- Ca2In2S5 (P-3m1): r2SCAN and r2SCAN+rVV10 ε(0) 10.9
- CuMgMn3O8 (Cm): r2SCAN+U and HSE06 elastic stiffness constant C44 66.3 GPa, elastic stiffness constant C55 60.9 GPa, elastic stiffness constant C66 46.2 GPa, elastic stiffness constant C15 -18.4 GPa, elastic stiffness constant C25 12.6 GPa, elastic stiffness constant C35 18.8 GPa
- TlBF4 (Pnma): r²SCAN shortest B–F bond length 1.39 Å, shortest Tl–F bond length 2.90 Å
- Cs2Al2O(AsO4)2 (P-1): r²SCAN (remark: without LO-TO splitting) top zone-centre optical mode 1050 cm-1
- Na2PtC2 (P-3m1), conduction-band electrons: HSE06 + spin-orbit coupling Seebeck coefficient α for a doping density of 1e+18/cm³ at 900 K -208 μV/K, Seebeck coefficient α for a doping density of 1e+19/cm³ at 900 K -317 μV/K, Seebeck coefficient α for a doping density of 1e+20/cm³ at 900 K -166 μV/K
- YRh2Ge2 (I4/mmm), Ge 3d5/2 core level: HSE binding energy with respect to EF 28.87 eV
- CsH2PO4 (P2_1): r²SCAN Cs phonon band center 57 cm-1, H phonon band center 1584 cm-1, P phonon band center 625 cm-1, O phonon band center 480 cm-1
- NdBi2O4I (P4/mmm), at 300 K: r²SCAN median phonon group velocity (heat-carrying modes, κ_max direction) 1.6 km s⁻¹, median lifetime of phonons carrying heat along the best-conducting direction 11 ps